Task: estimate the DFT (PBE) result for Mg substituting for In in InGa2P3 [Cm] (under -3.6% of biaxial strain in the (11-20) plane ({110} on the underlying cubic axes), 11.1% Mg).
Answer: lattice parameter along the a axis 6.677 Å, lattice parameter b 4.089 Å, c 9.479 Å, mean dopant-site bond length (CN = 4) 2.435 Å and ΔV_atom/V_atom -0.168 %

Q: What does rVV10 give for a substitutional O impurity (site 1 of 2) in graphite (carbon) [P6_3/mmc, No. 194] (1 in 36)?
A: The lattice parameter along the a axis is 2.471 Å, the c is 6.691 Å, the mean dopant-site bond length (CN = 3) is 1.497 Å and the ΔV_atom/V_atom is -0.608 %.

Task: estimate the r2SCAN meta-GGA result for In3GaAl2N6 [Cm, No. 8].
Answer: lattice parameter along the a axis 17.48 Å, lattice parameter b 3.312 Å, c 5.387 Å, density 5.881 g/cm³, average nearest-neighbor distance ⟨d_NN⟩ 1.959 Å and β (conventional cell) 90.14 degrees

Task: estimate the DFT (PBEsol) result for γ-cuprous iodide.
Answer: lattice parameter along the a axis 5.974 Å, density 5.934 g/cm³, average nearest-neighbor distance ⟨d_NN⟩ 2.587 Å and minimum distance between any two atoms 2.587 Å
Experimentally, it has a = 6.043 Å (sphalerite, 298 K) and a density of 5.63 g/cm³ (298 K).

Q: What does DFT (PBE) give for a Ga dopant on a Si site (8-fold site) in YbScSi2 [Amm2, No. 38] (under +0.75% of biaxial strain in the (100) plane (on the ordered crystal's own axes), 6.25% Ga)?
A: The lattice parameter along the a axis is 3.751 Å, the lattice parameter b is 4.245 Å, the c is 10.46 Å, the mean dopant-site bond length (CN = 2) is 2.493 Å and the ΔV_atom/V_atom is 0.433 %.

Task: estimate the DFT (PBEsol) result for a Bi dopant on a Ta site (site 2 of 2) in Ta2NbWC4 [P3m1, No. 156] (1 in 8).
Answer: lattice parameter along the a axis 3.129 Å, c 10.68 Å, mean dopant-site bond length (CN = 6) 2.388 Å and ΔV_atom/V_atom 2.866 %

Q: What does DFT (PBE) give for InGa2Bi3 [I-4m2, No. 119]?
A: The lattice parameter along the a axis is 4.647 Å, the c is 19.79 Å, the density is 6.846 g/cm³, the average nearest-neighbor distance ⟨d_NN⟩ is 2.828 Å and the minimum distance between any two atoms is 2.806 Å.

Q: What does DFT (PBEsol) give for a S dopant on a N site (site 2 of 2) in δ-molybdenum mononitride [P6_3mc, No. 186] (12.5% S)?
A: The lattice parameter along the a axis is 5.769 Å, the c is 5.750 Å, the mean dopant-site bond length (CN = 6) is 2.327 Å and the ΔV_atom/V_atom is 5.693 %.

Q: What does DFT (PBE) give for a P dopant on a S site (site 4 of 5) in Mg3Zn3S5Se [P3m1, No. 156] (5% P)?
A: The lattice parameter along the a axis is 3.969 Å, the c is 19.58 Å, the mean dopant-site bond length (CN = 4) is 2.454 Å and the ΔV_atom/V_atom is 0.375 %.

Q: What does DFT (PBE) give for Zr3CN2 [P-1, No. 2]?
A: The lattice parameter along the a axis is 3.276 Å, the lattice parameter b is 5.683 Å and the c is 8.664 Å.

Task: estimate the DFT (PBEsol) result for a Ge dopant on a Ga site (next to 1 N) in Ga2NP [P3m1, No. 156] (1 in 18).
Answer: lattice parameter along the a axis 3.518 Å, c 5.828 Å, mean dopant–nearest-neighbour distance 1.918 Å and ΔV_atom/V_atom 0.663 %

Q: What does PBE+D3(BJ) give for an As dopant on a Te site in ordered In0.5Ga0.5Se0.5Te0.5 [P-6m2, No. 187] (1 in 8)?
A: The lattice parameter along the a axis is 4.056 Å, the c is 16.51 Å, the mean dopant-site bond length (CN = 3) is 2.450 Å and the ΔV_atom/V_atom is -1.794 %.